Calculated properties

ordered CuTe0.5Se1.5 (Cc) by Boltzmann equation in r2SCAN -> wave-like tunneling fraction of the lattice thermal conductivity at 300 K from the Boltzmann transport equation with r2SCAN 18.56 %, lattice thermal conductivity anisotropy ratio κ_max/κ_min at 300 K (BTE, r2SCAN) 1.37, smallest eigenvalue of the κ_L tensor at 300 K (r2SCAN-BTE) 0.82 W/m-K, average phonon linewidth-to-frequency ratio at 300 K from the Boltzmann transport equation with r2SCAN 7.95 %, directionally averaged lattice thermal conductivity κ_L at 300 K from the r2SCAN phonon BTE 0.92 W/m-K
Ca3PbSe4 (Pmmm) by derived from AMSET without the carriers' screening of phonons (r2SCAN's bands fitted to HSE06's, with spin-orbit coupling), and from the phonons' Boltzmann equation (r2SCAN+rVV10) -> peak n-type ZT at 600 K with the lattice thermal conductivity scaled from 300 K 0.397
ordered Mg0.5Zn0.5S (P-4m2) by strained cells' levels (r2SCAN, without spin-orbit coupling) -> electron deformation potential 4.4 eV
Lu2TeS2 (Immm) by Boltzmann equation in r2SCAN+rVV10 -> wave-like tunneling fraction of the lattice thermal conductivity at 300 K from the Boltzmann transport equation with r2SCAN 1.64 %, lattice thermal conductivity anisotropy ratio κ_max/κ_min at 300 K (BTE, r2SCAN) 1.60, smallest eigenvalue of the κ_L tensor at 300 K (r2SCAN-BTE) 3.37 W/m-K, average phonon linewidth-to-frequency ratio at 300 K from the Boltzmann transport equation with r2SCAN 4.45 %, directionally averaged lattice thermal conductivity κ_L at 300 K from the r2SCAN phonon BTE 4.70 W/m-K
MnFe5Al6 (P4/mmm) by DFT-r2SCAN -> bulk elastic modulus 133 GPa
SrTa8O14 (Pbam) by DFT-r2SCAN -> crystal density 10.34 g/cc, energy above the lowest-energy combination of other phases -19 meV/atom, E_coh 7.41 eV atom⁻¹
Sc2Hf2N3 (C2/m) by DFT-r2SCAN -> magnetization M 0.00 μ_B/atom
YHf3N4 (R-3m) by DFT-r2SCAN -> shear elastic modulus 163 GPa, elastic modulus (E) 403 GPa
Sc3TaRu4 (I4/mmm), (102) surface plane by DFT-r2SCAN -> electron work function 3.52 eV
Nd4NiMn3O12 (P-1) by r2SCAN+U with the gap of HSE06, with independent particles -> k (film, λ = 365 nm) 0.38, n_film(365 nm) 2.23
HfNi2B2 (I4/mmm) by the Boltzmann equation for a metal (on r2SCAN's electron-phonon coupling, with PBEsol's spin-orbit correction) -> electron λ_mfp (300 K, r2SCAN, any SOC correction applied) 9.3 nm, phonon-limited electrical resistivity at 300 K (r2SCAN, including any spin-orbit correction) 13.52 uOhm cm, ρ(300 K) for 8 nm × 8 nm wire (r2SCAN, SOC-corrected where applicable) 15.3 uOhm cm, Drude momentum relaxation time of electrons at 300 K in r2SCAN, with any spin-orbit coupling correction included 15.5 fs, electrical resistivity anisotropy ratio (max/min) 2.69, phonon-limited resistivity along the most conductive direction at 300 K 7.86 uOhm cm
K2VTe3O12 (R-3m) by DFT-HSE06 -> calculated minimum direct energy gap 2.58 eV, calculated SOC-corrected band gap 2.42 eV
Sr2Cu2ThSe5 (C2/m) by phonons at Γ and the response to a field (r2SCAN+rVV10) -> low-frequency dielectric constant used as input to AMSET 16.0, effective polar-mode energy E_po 19 meV
Sr7In3N2 (Cmmm) by DFT-r2SCAN -> average volume per atom 30.0 Å³/atom
rock salt zirconium monoboride by DFT-r2SCAN -> formation energy -0.44 eV atom⁻¹
Cu3TaTe2Se2 (Cmm2) by r2SCAN's bands fitted to HSE06's (with spin-orbit coupling) -> E_g used (HSE06+SOC) 1.73 eV
CoAl2O4 (cobalt(II) aluminate) (Fd-3m) by Boltzmann equation in the hybrid HSE06 (remark: without scattering by spins) -> ratio of κ_L along the most conductive direction to that along the least conductive at 300 K (Boltzmann transport, HSE06) 1.00, HSE06 Boltzmann-transport lattice thermal conductivity κ_l along the poorest-conducting direction at 300 K 30.96 W/m-K, HSE06 lattice thermal conductivity κ_lat at 300 K, averaged over x, y and z 30.96 W/m-K
BiPtSe (P213) by r2SCAN+rVV10 -> net transport spin polarization along the majority-spin direction 0.00 %, r.m.s. velocity on the Fermi surface 4.77 10⁵ m/s, minimum plasma energy ħω_p over all directions 3.46 eV, resistivity–MFP product 21.3 10⁻¹⁶ Ω m², best-axis ρλ product 21.3 10⁻¹⁶ Ω m², (ρλ)_max (worst axis) 21.3 10⁻¹⁶ Ω m²
CaMnSnO4 (Imma), (001) surface plane by r2SCAN+U -> E_surf 0.98 J/m2
InSe (indium(II) selenide) (I4/mmm) by r2SCAN+rVV10 -> calculated band gap 0.00 eV [expt.: InSe (phase not stated): band gap = 1.2 eV (direct, bulk)]
Ge4SbTe5 (GST415) (Immm) by r2SCAN+rVV10, from the optical spectrum -> ħω_p (Drude) 4.37 eV
PrThPd6 (P4/mmm) by DFT-r2SCAN (remark: 4f moments left out) -> magnetization M 0.00 μ_B/atom
Sr2LaSbO6 (P21/c) by DFT-r2SCAN -> aa component of the lattice thermal conductivity tensor at 300 K (BTE with r2SCAN force constants) 2.26 W/m-K, κ_lat,b (300 K, BTE, r2SCAN) 2.21 W/m-K, r2SCAN BTE lattice thermal conductivity along c at 300 K 2.18 W/m-K, mean free path above which phonons carry half of the heat at 300 K (Boltzmann transport, r²SCAN) 23.4 nm, Tr(κ_L)/3 of the isotopically pure material at 300 K (BTE, r2SCAN functional) 2.29 W/m-K, four-phonon (4ph) share of scattering among the phonons responsible for heat transport at 300 K from the Peierls–Boltzmann equation in r2SCAN 11.6 %
CdI2-type titanium(IV) telluride by r2SCAN+rVV10 -> crystal density 6.14 g/cc, energy above the lowest-energy combination of other phases -35 meV/atom, E_coh 4.14 eV atom⁻¹, total density of states (TDOS) at E_F 0.42 per eV per atom [expt.: density = 6.24 g/cm³, cohesive energy = 3.84 eV per atom (heats of formation)]